Calculated properties

With DFT-r2SCAN, we obtain for CaSc2Ni in P4/nmm a V/N of 25.6 Å^3/atom. Calculations on the (01-15) surface of BaBiPdNbO6 in R3 with DFT-r2SCAN (remark: may be polar) yield a surface energy σ of 0.70 J/m^2.